Computed values

| formula | symmetry | case | functional | result |
|---|---|---|---|---|
| Zr<sub>6</sub>RuSb<sub>2</sub> | P-62m, no. 189 | - | DFT-r2SCAN | magnetic moment 0.0 μ_B/atom |
| KMgFe4As4 | P4/mmm | - | DFT-r2SCAN | largest atomic magnetic moment 2.60 Bohr magnetons; J<sub>s</sub> 0.00 T; magnitude of the spin polarization at the Fermi level 0.0 %; E(lowest non-FM order) − E(FM) -82 meV per magnetic atom |
| HfTa<sub>2</sub>O<sub>7</sub> | P2<sub>1</sub>, no. 4 | no spin | DFT-HSE06 | atomic volume 13 A^3/atom |
| LaFeTh2N5 | I4/mcm | - | DFT-r2SCAN | calculated VBM–CBM gap 0.0 eV |
| KMg<sub>4</sub>P<sub>3</sub> | R-3m, no. 166 | - | LAK | calculated VBM–CBM gap 2.0 eV |
| Hf3O4F4 | Cmmm | - | DFT-HSE06 | calculated VBM–CBM gap 6.0 eV |
| Fe<sub>3</sub>Ge | I4/mmm, no. 139 | - | DFT-r2SCAN | density 8.18 g cm⁻³; energy relative to the most stable decomposition products 48 meV atom⁻¹; cohesive energy 4.50 eV atom⁻¹; D(E<sub>F</sub>) 0.57 per eV per atom |
| TlTaCl6 | R-3 | - | DFT-PBE | heat of formation -1.3 eV atom⁻¹ |
| GdFeF<sub>6</sub> | R-3, no. 148 | - | r2SCAN+U | Li insertion capacity 80 mAh/g; mean potential for lithium intercalation 3.12 V |
| Pb2LuTaO6 | I4 | - | r2SCAN+rVV10 | atomic volume 14 A^3/atom |
| Ti3AuC2 | P63/mmc | - | DFT-r2SCAN | density 7.98 g cm⁻³; cohesive energy 6.30 eV atom⁻¹; D(E<sub>F</sub>) 0.56 per eV per atom |
| VN<sub>2</sub>F<sub>2</sub> | P4/mmm, no. 123 | - | r2SCAN+rVV10 | heat of formation -1.8 eV atom⁻¹ |
| RbHSe | P4/nmm | - | DFT-HSE06 | calculated VBM–CBM gap 3.2 eV |
| BaMgSn | P4/nmm, no. 129 | - | r2SCAN+rVV10 | shear modulus 23 GPa; tensile modulus 56 GPa |
| Lu<sub>2</sub>Rh<sub>3</sub>Ge | P6<sub>3</sub>/mmc, no. 194 | - | DFT-r2SCAN | atomic volume 17 A^3/atom |
| Sr2Mn2O5 | Pbam | double counting: following, kelvin: 600 | PBEsol+DMFT at 600 K, paramagnetic | DMFT band gap in the paramagnetic phase 1.4 eV; largest PM-state long-lived site magnetic moment along one axis calculated with DMFT 3.9 Bohr magnetons; largest equal-time local moment along one axis in DMFT 3.95 Bohr magnetons |
| Tl<sub>3</sub>SbS<sub>3</sub> | R3m, no. 160 | - | an optimally tuned hybrid (PBE-based) | optimally tuned α<sub>SR</sub> 20.9 %; position variance ⟨r²⟩ − ⟨r⟩² of the tuning Wannier function 6.62 Å² |
| NaZnP | P4/nmm, no. 129 | - | DFT-HSE06 | calculated smallest direct band-gap energy E<sub>g</sub>,dir 1.77 eV |
| Nb<sub>3</sub>Sb<sub>2</sub>Te<sub>5</sub> | I-43m, no. 217 | - | DFT-HSE06 | calculated smallest direct band-gap energy E<sub>g</sub>,dir 1.50 eV |
| HfFe2Ge2 | I4/mmm | - | DFT-r2SCAN | heat of formation -0.3 eV atom⁻¹ |
| NaBrF<sub>4</sub> | I4/mcm, no. 140 | - | r2SCAN+rVV10 | density 3.59 g cm⁻³; energy relative to the most stable decomposition products -82 meV atom⁻¹; cohesive energy 2.74 eV atom⁻¹ |
| Ta<sub>3</sub>VOs<sub>2</sub>Ge<sub>3</sub> | Amm2, no. 38 | - | DFT-r2SCAN | magnetic moment 0.0 μ_B/atom |
| Li<sub>3</sub>VO<sub>4</sub> | P6<sub>3</sub>mc, no. 186 | gap: G0W0 | the Bethe-Salpeter equation (on r2SCAN's bands) | BSE-calculated electron–hole binding energy of the lowest-lying spin-singlet exciton 2.865 eV; energy offset ΔE of the lowest optically bright exciton from the lowest singlet state 308 meV; total oscillator strength of the lowest bright exciton 0.58 per nm³; lowest bright exciton oscillator strength for optimally polarised light 0.9 per nm³; singlet–triplet energy gap ΔE<sub>ST</sub> 381.8 meV |
| KFePdF<sub>6</sub> | F-43m, no. 216 | - | r2SCAN+U | atomic volume 15 A^3/atom |